Calculated properties

Compound, System, Method, Remark, Result
HCOOH* dissociation to CHOH* + O* on PF3/Ru(0001) with 2.9 PF3 species/nm², 1.02 nm² surface supercell, RPBE//rev-vdW-DF2, any barrier to entering the layer is left out, E_TS − E(gas-phase reactant) 0.90 eV
the reaction Mo((CH3)3CN)2(N(CH3)2)2* → Mo((CH3)3CN)2(N(CH3)2)* + N(CH3)2* on Mo(321) precovered with 16.2 B per nm², 1.67 nm² cell, optB88-vdW//rev-vdW-DF2, the same calculation in rev-vdW-DF2 missed its lab check on clean surfaces' barriers, "E_TS − E(gas-phase reactant) -4.02 eV; change in apparent activation energy relative to the clean surface, both measured from the gas phase 0.36 eV"
reaction (CH3)2NNH2* → N(CH3)2* + NH2* on Ir(111) precovered with 1.9 (MeCp) per nm², 1.61 nm² surface supercell, optB88-vdW//rev-vdW-DF2, the same calculation in rev-vdW-DF2 missed its lab check on clean surfaces' barriers; any barrier to entering the layer is left out, E_TS − E(gas-phase reactant) -1.14 eV
reaction Rh(cod)(Cp)* → Rh(Cp)* + cod* on Rh(111) precovered with 5.1 H per nm², "1.57 nm² cell, cod: 1,5-cyclooctadiene", optB88-vdW//rev-vdW-DF2, the same calculation in rev-vdW-DF2 missed its lab check on clean surfaces' barriers; any barrier to entering the layer is left out; DFT didn't follow the whole path, E_TS − E(gas-phase reactant) 0.05 eV